Calculated properties

bare Cu(111) vs. β-Si3N4(0001) (6.0 nm⁻² OH, 6.0 nm⁻² NH), initial uptake of methoxo(methyl)bis(methylcyclopentadienyl)hafnium with no inhibitor, precursor partial pressure 10 Pa / transition-state theory on optB88-vdW//r2SCAN+rVV10 (no better than guessing on published processes) (remark: r2SCAN+rVV10 missed its lab check on sticking probabilities; first steps on ideal surfaces, not a film's selectivity; the limits are for a further step that takes 1 s or no time; the slab has a lower form; this approach missed its lab check on selectivity; uptake on Cu(111) may be too high; uptake on hydroxylated Si3N4 may be too low) / lower limit of log10 of the uptake rate on Cu(111) over that on hydroxylated Si3N4 (150 °C): -9.1 / lower limit of log10 of the uptake rate on Cu(111) over that on hydroxylated Si3N4 (250 °C): -7.7 / lower limit of log10 of the uptake rate on Cu(111) over that on hydroxylated Si3N4 (350 °C): -6.8 / upper limit of log10 of the uptake rate on Cu(111) over that on hydroxylated Si3N4 (150 °C): -0.9 / upper limit of log10 of the uptake rate on Cu(111) over that on hydroxylated Si3N4 (250 °C): -1.1 / upper limit of log10 of the uptake rate on Cu(111) over that on hydroxylated Si3N4 (350 °C): -1.2